Calculated properties

α-cristobalite SiO2(101) with 4.9 single silanols per nm², band of the umbrella of CH3 bonded to C (mixed with the bend of CH bonded to two C and Ru; C-C stretch of CH bonded to two C and Ru; 2 modes per cell) at the reacting site before the step O-Ru(EtCp)* + N2H4 → O-Ru(NHNH2)* + EtCpH (earlier: Ru(EtCp)(dmpd) binds at O-H and loses dmpd as Hdmpd; dmpd = 2,4-dimethylpentadienyl), 1.6 nm² cell
functional: r2SCAN+rVV10
relative weight of the specified vibration in the band: 35 %

am-Al₂O₃ with 7.2 F per nm² of surface, ligand transfer F* + Zn(C2H5)2 → C2H5* + ZnF(C2H5), which hands C2H5 to a top Al atom (originally bonded to 2 O and 2 F), 1.11 nm² surface cell
functional: RPBE//r2SCAN+rVV10
remark: not checked against measurements; one patch of a glass that a learned potential made; the surface is metastable, as it has a lower form
adsorption energy E_ads prior to reaction, with negative values for exothermic adsorption: 0.39 eV
ΔE (separated reactants → separated products): 0.70 eV
energy change from the separated reactants to the products as adsorbed, desorption not included: 0.42 eV
E_des(product): 0.28 eV

Na-substituted perovskite KTaO₃ (4 Na on K sites per 8 formula units), single quasirandom supercell optimized at zero stress, Pmm2, pseudocubic axes ordered a ≤ b ≤ c
functional: PBEsol on r2SCAN+rVV10 geometries
remark: not checked against measurements; functionals give different space groups
average Born effective charge of K along the a axis: 1.12 e
mean Born effective charge Z*bb of K: 1.15 e
average Born effective charge of K along the c axis: 1.14 e
average Born effective charge of Na along the a axis: 1.14 e
mean Born effective charge Z*bb of Na: 1.12 e
average Born effective charge of Na along the c axis: 1.14 e

HfZrO4 in Pc, Au on Hf's site, polar orthorhombic phase, Hf and Zr in alternate (001) planes, charge -2, spin 1/2, about C1 symmetry, nucleus: O with 1 Hf at 2.14 Å, 2 Zr at 2.15 to 2.23 Å and 1 Au at 2.24 Å, 2.24 Å from the atom with the most spin
functional: HSE06
isotropic ¹⁷O hyperfine constant A_iso: -54.0 MHz
anisotropic ¹⁷O hyperfine coupling constant b (A∥ = a + 2b): -15.0 MHz
¹⁷O NQCC: -1.88 MHz
asymmetry of the EFG tensor: 0.31
local spin population from Voronoi analysis: 0.089 electrons
net s-electron spin within the atom's projector augmented-wave sphere: 0.007 electrons

Al₇BN₈ in No. 8, Re replacing B, chemically ordered alloy, elemental reservoirs (Δμi = 0 for all species)
functional: HSE06
remark: a hybrid suits this metal reservoir poorly; not checked against measurements
formation energy E_f of the defect with charge 0 for a Fermi level at the top of the valence band: 3.79 eV
formation energy E_f of the defect with charge -1 for a Fermi level at the top of the valence band: 7.75 eV
formation energy E_f of the defect with charge -2 for a Fermi level at the top of the valence band: 12.25 eV

an extra F atom in amorphous Ti42C17N41, in one cell, at the most stable site, with nearby atoms Ti 2.01, Ti 2.07, Ti 2.26 Å away
functional: r2SCAN
remark: a most stable site has a host atom moved to another place, and a lower one may have been missed; a learned potential made the glass
AIM charge of F: -0.78 e
estimated fluorine partial volume v_F: 1.9 Å3
maximum host-atom displacement d_max (found for titanium): 2.76 Å

fourth intermediate in the aqueous oxidation of the Cd-Se bond of Cd(OH)(H2O)2-SeH (a cluster model of CdSe) by Br2, 3 further explicit waters, etchant at 1 mol/L, multistep oxidation; at this point: with the bond whole and a new group other than water on the metal after the oxidant has split
functional: B3LYP-D4/C-PCM
d(Cd–Se) for the bond to the leaving group: 2.979 Å
cadmium–bromine distance in the new bond: 2.652 Å
entering group–reaction centre–leaving group bond angle: 66 °

reaction Rh(MeCp)* → Rh* + (MeCp)* on Rh(100)
functional: optB88-vdW//rev-vdW-DF2
remark: the same calculation in rev-vdW-DF2 missed its lab check; a ligand is bound by another atom than usual; an adsorbate's ring lies on the surface, and has nearly left its metal
activation energy from the adsorbed reactant: 0.15 eV

Al3Sc in Pm-3m, L12 structure, in compression along [110], other stresses relaxed
functional: r2SCAN
remark: past the first instability in r2SCAN
elastic strain energy per atom under a compressive strain of 18%: 608.0 meV per atom
elastic strain energy per atom under a compressive strain of 20%: 803.7 meV per atom
elastic strain energy per atom under a compressive strain of 22%: 1039.9 meV per atom
elastic strain energy per atom under a compressive strain of 24%: 1323.8 meV per atom
elastic strain energy per atom under a compressive strain of 26%: 1662.2 meV per atom
elastic strain energy per atom under a compressive strain of 28%: 2060.8 meV per atom

pristine aluminum (111) substrate, N atom (bonded to 2 C and Ti, and to Al of the surface; one of 2 alike) of intact adsorbed Ti(NMe2)4, 0.91 nm⁻² coverage
functional: r2SCAN on r2SCAN+rVV10 geometries
remark: partly dissociated, with a bond stretched by over 18%
ground-state Bader charge of N: -1.45 e
Bader charge on N in the core-hole state, including the charge of the hole: -1.30 e
Bader electron gain ΔN of the adsorbate in response to core ionization (overestimates the transferred charge): 0.56

step in which adsorbed cyclo[CH(SiI₃)CHCHCHCH] gives up I to the Si/Ti-terminated TiSi₂(131) surface of the C54 phase (axes a < b < c), leaving cyclo[CH(SiI₂)CHCHCHCH]*
functional: r2SCAN+rVV10//rev-vdW-DF2
remark: not checked against measurements
reaction energy with each species adsorbed separately: -2.32 eV

hydroxylated (1̄11) surface of monoclinic HfO₂ with 2.3 terminal OH/nm² and 2.3 bridging OH/nm², band of the bend of OH bonded to two Hf (the 4th highest in wavenumber of 7 such; one mode per cell) at the reacting site before the step O-H* + O-Hf(OH)3* → (O)2Hf(OH)2* + H2O (earlier: HfCl4 binds at O-H and loses Cl as HCl, then H2O replaces the grafted group's Cl with OH, releasing HCl (three times)), cell area 1.3 nm²
functional: rev-vdW-DF2
remark: not checked against measurements
IR band intensity per simulation cell (electric field along the surface normal): 58 km/mol

tungsten monocarbide (WC) in No. 187, Ga diffusing by the vacancy mechanism, replacing carbon, with a carbon-site vacancy as its partner
functional: RPBE on r2SCAN geometries
remark: the same calculation in r2SCAN missed its lab check
Ea for diffusion at constant cv: 2.76 eV

beta-trisilicon tetranitride, Tc replacing Si, N↑ − N↓ equivalent to 1 μB at q = +2 and 2 μB at q = +1
functional: HISS
total mass-weighted distortion ΔQ (+2/+1): 1.43 amu^½ Å
largest atom displacement on changing charge state, +2/+1: 0.11 Å

V_O with added S near the a-HfO₂/a-InGaZnO₄ interface, 0.0 angstroms inside the HfO₂ (amorphous) from interface 1
functional: TASK
remark: one site in one model; a metastable level in HSE06; the glass itself may hold the carrier; includes a wider rearrangement of the stack; the same calculation in HSE06 missed its lab check
trap energy ET − EV for the +4/+3 transition, with respect to the a-InGaZnO₄ valence band: 1.89 eV
trap energy ET − EV for the +3/+2 transition, with respect to the a-InGaZnO₄ valence band: 0.74 eV
trap energy ET − EV for the +2/+1 transition, with respect to the a-InGaZnO₄ valence band: 1.93 eV

Ge (Fd-3m) with Zn on 3.12% of the Ge sites (1.4×10²¹ cm⁻³), periodic array of neutral dopants, at the undoped r2SCAN lattice, no spin-orbit coupling, conduction band edge taken at L
functional: HSE06 on r2SCAN geometries
remark: not checked against measurements
Ec(Γ) − E_CBM in the undoped host: -0.047 eV
change from undoped to doped in the band-edge-referenced energy of the conduction valley at k = 0: 0.041 eV
energy of the conduction-band valley 0.81 of the way from the zone centre to X in the undoped crystal, measured from the conduction-band edge: 0.323 eV
energy shift upon doping of the conduction valley at 0.81 of the Γ–X distance, measured from the band edge: -0.029 eV

Ga-Zn-O in the amorphous phase (Ga:Zn at. ratio 1:1), Zn atom (neighbours O at 1.93, 1.99, 2.01 and 2.05 Å; nearest metal Zn at 3.16 Å; 2.34 Å from the defect) at interstitial H (charge +1; as a hydroxyl; nearest metals Zn at 2.3 Å, Ga at 2.6 Å, Ga at 2.6 Å, Zn at 2.6 Å and Zn at 2.7 Å)
functional: LAK ΔSCF on r2SCAN geometries
remark: not checked against measurements; a learned potential made the glass; without the cell's charged background, about 0.2 eV higher per unit of positive charge
Zn 2p core-level binding energy shift relative to the Zn average in the defect-free film: 0.73 eV

reaction WBr₅(g) + 5/3 NH₃(g) → W(s) + 5/6 N₂(g) + 5 HBr(g)
functional: ωB97M-V with measured sublimation enthalpies
remark: this method missed its lab check
ΔH_298K for the reaction: 0.77 eV

bare Si0.5Ge0.5(100), with buckled dimers (p(2×2)), F atom (in F3Si; bonded to Si; one of 3 alike) of reacted SiF4 (split into F3Si (on Ge) and F (on Si)), coverage 0.82 per nm²
functional: r2SCAN ΔSCF on r2SCAN+rVV10 geometries
remark: its lab check passed, but had no case like this; one random arrangement of the alloy; other products may be lower
F 1s BE (vs. E_vac of the adsorbate-free surface, one-point calibration to experiment): 691.70 eV

ruthenium metal (Ru) in No. 194, decohesion at a (0001) layer of silver atoms substituting for ruthenium, Ag at the cleaved surface after relaxation, Ag areal density 3.95 nm⁻², i.e. 1 per 4 in-plane primitive cells, uncharged cell, interlayer spacing 2.13 Å at the cut
functional: r2SCAN
work function φ (of the face with Ag): 4.92 eV

wurtzite AlN in P63mc, Li on Al's site next to Sc on Al's site, charge -1, spin 1/2, about Cs symmetry
functional: HSE06
N↑ − N↓ summed over all Al atoms: 0.00 electrons
N↑ − N↓ summed over all Li atoms: 0.02 electrons
N↑ − N↓ summed over all N atoms: 0.98 electrons
N↑ − N↓ summed over all Sc atoms: 0.00 electrons

Rh(CH₂CHCH₂)(CO)₂ adsorbed on the (110) face of RhAl terminated by both aluminum and rhodium and already bearing 15.8 rhodium adatoms per square nanometer, surface cell area 1.01 nm²
functional: optB88-vdW//rev-vdW-DF2
remark: the same calculation in rev-vdW-DF2 missed its lab check on clean surfaces; it may split as it lands
Ead (negative = bound): -3.66 eV
ΔΔE_ads vs. clean surface (positive = weaker binding): -0.77 eV

diamond cubic Si in Fd-3m, C on Si's site next to Sb on Si's site, net spin 1 μB at charge 0 and 0 μB at charge -1
functional: HISS
total mass-weighted distortion ΔQ (0/-1): 1.43 amu^½ Å
largest atom displacement on changing charge state, 0/-1: 0.24 Å

amorphous indium gallium zinc oxide with an atomic ratio of In:Ga:Zn = 2:1:2, O atom (bonded to 1 Ga and 2 Zn; 2.76 Å from the defect) at an O vacancy (charge +2; the missing O was bonded to 2 In and 1 Zn; nearest metals In at 1.7 Å, In at 2.4 Å, Zn at 2.8 Å, Ga at 3.1 Å and Zn at 3.5 Å)
functional: r2SCAN
remark: such values missed their lab check; a learned potential made the glass
electric quadrupole coupling constant C_Q of the O-17 nucleus: 4.41 MHz
asymmetry ηQ of the quadrupole coupling tensor: 0.31